crystal, system, functional, remark, result
gas-phase reaction AlBrI2 → AlI2 + Br, -, RPBE//PBE0-D3(BJ), not checked against measurements, reaction enthalpy at 298 K 355.2 kJ/mol
hydroxylated hexagonal La2O3(0001) at a coverage of 10.0 OH per nm², "reaction OH* + MeSO3H → O3SMe* + H2O (surface group's replacement), 1.20 nm² cell", ωB97M-V//r2SCAN+rVV10, not checked against measurements, "reaction energy for the lowest-energy site found, between separated reactants and separated products -1.84 eV"
"O-covered TiN(111) (1 ML O in the sites the next N layer would occupy), 1/3 of the O carrying H", "inhibitor layer of butylphosphonic acid (bound by BuPO3H2 → BuPO3H2*), 1.62 nm² cell", optB88-vdW//r2SCAN+rVV10, r2SCAN+rVV10 missed its lab check on layers' densities and losses, "ΔE per molecule added, θ = 0 → 0.6 nm⁻² -1.64 eV; ΔE per molecule added, θ = 0.6 → 1.2 nm⁻² -2.04 eV; ΔE per molecule added, θ = 1.2 → 1.8 nm⁻² -1.93 eV; ΔE per molecule added, θ = 1.8 → 2.5 nm⁻² -2.11 eV; ΔE per molecule added, θ = 2.5 → 3.1 nm⁻² -1.89 eV; ΔE per molecule added, θ = 3.1 → 3.7 nm⁻² -2.12 eV"
aqueous etch step in which acetic acid breaks the Si-O bond of the SiO2 model cluster Si(OSiH3)(OH)2-OSiH3, "3 further explicit waters, etchant at 1 mol/L, associative path", LC-ωPBE-D3(BJ)/SMD//B3LYP-D4, this method missed its lab check, ΔG‡ at 25 °C (maximum rise in G from the reactants or any prior minimum) 82.8 kJ/mol; log10 of the per-bond transition state theory rate in s⁻¹ at 25 °C in 1 M etchant -1.7
reaction SiH3SiHSiH3* → SiH3SiH* + SiH3* on Si/Ti-terminated C54-TiSi2(131) (axes a < b < c), -, r2SCAN+rVV10//rev-vdW-DF2, not checked against measurements; an adsorbate has partly split, ΔEr (each adsorbed species calculated separately) -0.87 eV
cubic CaF2, "lanthanum substitutional on calcium (La_{Ca}), in its lowest form at each charge", HSE06, the supercell may bias an open shell's anisotropy; not checked against measurements, "ΔE^f (q = 0, hydrostatic, ΔV/V0 = -1.5%) 103 meV; ΔE^f (q = 0, hydrostatic, ΔV/V0 = +1.5%) -99 meV; E_f(ε) − E_f(0) for charge state q = 0, biaxial strain ε = -2% in the (001) plane, most favorable orientation 168 meV; E_f(ε) − E_f(0) for charge state q = 0, biaxial strain ε = +2% in the (001) plane, most favorable orientation -248 meV; formation enthalpy change of the defect in charge state 0 with uniaxial loading along [110] to -1% strain, preferred orientation 23 meV; formation enthalpy change of the defect in charge state 0 with uniaxial loading along [110] to +1% strain, preferred orientation -32 meV"
O vacancy (V_O) in an MIM stack of amorphous HfO2 with W(110) electrodes, "4.1 Å from the electrode's outer plane at interface 1, in the amorphous HfO2, at a site bonded to 4 Hf, 8.8×10¹³ per cm²", HSE06, one site in one model; includes a wider rearrangement of the stack; only its sign was checked against measurements, shift in electron barrier height (positive if the EWF increases) -0.26 eV
anatase-structured TiO2, "(112) film at +3% biaxial strain, space group C2/c, the ideal anatase cell's axes a ≤ b, single domain at 0 K and fixed strain", LDA, the same calculation in r2SCAN+rVV10 missed its lab check, orientationally averaged static dielectric constant 50.3; static relative permittivity along the film normal 43.3; zero-frequency relative permittivity along a 60.4; static dielectric constant along b 60.4; static εr along c 30.0